Within rev-vdW-DF2, Ta5Ru6Pt (C2/m, #12) is found to have a mean density of states in a window of roughly ±0.4 eV centred on E_F of 0.620 states/eV per atom.
A neutral Hf-on-Nb antisite (site 2 of 3) in HfNb6AlC4 (P-6m2) (48-atom cell) was studied in r2SCAN+rVV10, where its mean density of states in a window of roughly ±0.4 eV centred on E_F equals 0.420 states/eV per atom.
Within LDA, an Ir-on-Ni substitution (IrNi) in Ti2Ni (Fd-3m, #227) (1 of 8 replaced) is found to have a mean density of states in a window of roughly ±0.4 eV centred on E_F of 1.399 states/eV per atom.
ZrNbCoSi2 (I-4m2, #119) was studied in r²SCAN, where its mean density of states in a window of roughly ±0.4 eV centred on E_F equals 0.583 states/eV per atom, its electron spin polarization in an energy window around E_F equals -2.98 % and its largest atomic spin magnetic moment equals 1.541 Bohr magnetons.
Within optB86b-vdW, AuCu4In (F-43m, #216) is found to have a mean density of states in a window of roughly ±0.4 eV centred on E_F of 0.332 states/eV per atom.
Within r2SCAN+SOC, a neutral Au vacancy (site 3 of 5) in Ca4Au5Si3 (Cm) (36-atom cell) (remark: doubtful: the average over energy may be far from the value at the Fermi level itself, and can even change the other way) is found to have a mean density of states in a window of roughly ±0.4 eV centred on E_F of 0.314 states/eV per atom.
Sn3Ge11 (R3m, #160) was studied in r2SCAN+rVV10, where its mean density of states in a window of roughly ±0.4 eV centred on E_F equals 0.045 states/eV per atom.
A neutral Y vacancy (12-fold site) in Y3Ru3Ga8 (C2/m) (28-atom cell) was studied in r2SCAN+SOC, where its mean density of states in a window of roughly ±0.4 eV centred on E_F equals 0.553 states/eV per atom.
Within GGA-PBEsol, a neutral Sn interstitial in LaSnBi2 (P4/mmm) (32-atom cell) is found to have a mean density of states in a window of roughly ±0.4 eV centred on E_F of 0.526 states/eV per atom.
A neutral Au vacancy (next to 1 Au, 5 Hf and 4 Rh) in Hf2RhAu3 (P4mm) (24-atom cell) was studied in GGA-PBEsol, where its mean density of states in a window of roughly ±0.4 eV centred on E_F equals 0.458 states/eV per atom.
Within HSEsol, Pd13Ag3 (Amm2, #38) is found to have a mean density of states in a window of roughly ±0.4 eV centred on E_F of 0.979 states/eV per atom.
Hf2Pt3 (Fmmm, #69) was studied in SCAN, where its mean density of states in a window of roughly ±0.4 eV centred on E_F equals 0.430 states/eV per atom.